Simulation summary

| crystal | space group | case | functional | remark | result |
|---|---|---|---|---|---|
| NbRuMo2 | P4/mmm, #123 | - | hybrid DFT (HSE06) | - | density of states within about 0.2 eV of the Fermi energy 0.825 states/eV per atom; Fermi velocity averaged over the Fermi surface 4.578 10⁵ m/s; G_Hill 99.47 GPa; modulus of elasticity (Hill average) 265.9 GPa; single-crystal elastic constant C11 390.9 GPa; single-crystal elastic constant C12 224.1 GPa |
| WRuRhPt | Pmmm, #47 | - | DFT (r2SCAN) | - | density of states within about 0.2 eV of the Fermi energy 0.755 states/eV per atom; Fermi velocity averaged over the Fermi surface 3.960 10⁵ m/s; unscreened plasma energy averaged over polarisation directions 5.379 eV; orientationally averaged ρλ figure of merit 8.530 10⁻¹⁶ Ω m² |
| NiAuAg2 | R3m | - | DFT (r2SCAN) | - | density of states within about 0.2 eV of the Fermi energy 0.608 states/eV per atom; Fermi velocity averaged over the Fermi surface 4.943 10⁵ m/s; electron spin polarization in an energy window around E_F -55.69 %; largest atomic spin magnetic moment 0.878 Bohr magnetons |
| Sc3As2S | Immm, #71 | -3% biaxial strain in the (100) plane, other dimensions held | vdW-DF-cx | doubtful: the average over energy may be far from the value at the Fermi level itself, and can even change the other way | density of states within about 0.2 eV of the Fermi energy 0.290 states/eV per atom |
| α′-Ag3In | - | - | LDA (VWN) | - | density of states within about 0.2 eV of the Fermi energy 0.308 states/eV per atom; Fermi velocity averaged over the Fermi surface 11.94 10⁵ m/s |
| YZrSb | P4/nmm, #129 | - | hybrid DFT (HSE06) | - | density of states within about 0.2 eV of the Fermi energy 0.720 states/eV per atom |
| BaRu2AsP | I4mm, #107 | - | DFT (r2SCAN) | - | density of states within about 0.2 eV of the Fermi energy 0.338 states/eV per atom; unscreened plasma energy averaged over polarisation directions 3.131 eV; unscreened plasma energy in the basal plane 3.442 eV; bare c-axis plasma frequency ω_p,c 2.389 eV; orientationally averaged ρλ figure of merit 25.18 10⁻¹⁶ Ω m²; bulk resistivity × MFP, basal plane 21.69 10⁻¹⁶ Ω m² |
| Nb2Mo3 | R-3m, #166 | at 4 GPa | TM | - | density of states within about 0.2 eV of the Fermi energy 0.566 states/eV per atom |